{"formula": "amorphous Al2O3 with a surface OH density of 7.2 nm⁻²", "case": "O atom (bonded to C and Si) of intact adsorbed SiPh(OMe)3, adsorbate coverage of 0.45 per nm²", "xc": "PBEsol ΔSCF on r²SCAN+rVV10 geometries", "remark": "its lab check passed, but had no case like this; one small patch, and a learned potential made the glass; the surface is metastable, as it has a lower form", "binding energy Eb of the oxygen 1s level with respect to the vacuum level of the surface without adsorbates (calibrated to one measured line) [eV]": 538.02, "XPS chemical shift of O 1s from the substrate component [eV]": 1.98}
{"formula": "alpha-GaN", "case": "manganese-vacancy pair (Mn(Ga)–V(N)), charge +3, spin 2, about Cs symmetry, nucleus: Ga with 4 N at 1.92 to 1.99 Å, 3.13 Å from the atom with the most spin, mean of 2 alike", "xc": "HSE06", "remark": "the sign means little, as η is near 1", "CQ(⁶⁹Ga) [MHz]": 15.6, "EFG asymmetry parameter η": 0.91}